Simulation summary

r2SCAN+SOC gives ZnSiAsP in I212121 an energy of mixing from ZnSiP2 and ZnSiAs2 in the I-42d structure of 7.996 meV/atom.
rVV10 predicts that ordered HfPtSe3.5Te0.5 in P3m1 (external pressure of 4 GPa) has a calculated band gap of 0.00 eV.
PET-OMat-S (machine-learned potential) predicts that Sc2RuNi in Fm-3m has a bulk modulus of 123 GPa.
DFT-HSE06 gives Al2BiSbTe4 in P2/m (external pressure of 2 GPa) a lowest optical phonon at the zone centre (negative if imaginary) of -37.68 cm⁻¹.
DFT-HSE06 predicts that Ag2TeF6 in P-31m has a density of 4.981 g/cm³, a mean distance to the nearest neighbour of 2.168 Å, a lattice constant a of 5.837 Å, a lattice constant c of 5.168 Å and a mean distance from the Ag site to its 6 nearest neighbours of 2.502 Å.
MS-PBEl gives BSiGeP in Cc an energy of mixing from BSi2P and BGe2P in the I-42d structure of -0.743 meV/atom.
DFT-r2SCAN predicts that Pb6ZnS2Se5 in R3m has a hole mass (harmonic mean over directions) of 0.810 m_e.
optB86b-vdW predicts that La5YAu4Ga2 in I4mm (remark: doubtful: it includes the strain energy of another functional's geometry) has a formation energy of -0.74 eV/atom.
DFT-r2SCAN gives ordered Mg0.2Cd0.8S0.4Se0.6 in R3m (uniaxially strained by -3% along [0001]) a mean transverse strain of 0.936 %.
DFT-r2SCAN gives Ca6ZrSe8 in Fm-3m (+1.2% biaxial strain parallel to (111)) a calculated smallest direct gap of 1.996 eV.
WC predicts that Ca2PF in Pmmn has a calculated smallest direct gap of 1.065 eV.
DFT-r2SCAN predicts that ordered Mg0.5Zn0.5S0.25Se0.75 in P3m1 has a volume of 23.6 Å³/atom.
DFT-r2SCAN gives MgScPdIn in F-43m a formation energy of -0.59 eV/atom.
DFT-PBEsol predicts that SrAu2In in R-3m has a density of states within about 0.2 eV of the Fermi level of 0.435 states/eV per atom, a mean Fermi velocity of 8.858 10⁵ m/s, a shear modulus (Hill average) of 23.14 GPa, a Young's modulus (Hill average) of 60.43 GPa, an elastic constant C11 of 118.1 GPa and an elastic constant C12 of 61.49 GPa.
HSE06+D3 predicts that GaSF in R3m (at 8 GPa) (remark: doubtful: two programs disagree under rVV10) has a shortest distance from Ga to its first shell of neighbours of 1.756 Å and a longest distance from Ga to its first shell of neighbours of 1.756 Å.
DFT (LDA) gives MgCdZnS3 in Cm a mean electron effective mass of 0.17 m_e.